compound  case  method  remark  overall reaction energy, normalised to the number of atoms removed [eV]
fluorinated w-ZnO(10$\bar{1}$0) (11.9 F/nm²)  reaction Zn* + 2 F* + 2 CH3SH(g) → Zn vacancy + Zn(SCH3)2(g) + 2 HF(g) at a top Zn atom (originally bonded to 4 F and 1 O), surface unit cell of 1.34 nm²  r2SCAN+rVV10  this method missed its lab check on which materials etch; the surface is metastable, as it has a lower form  2.35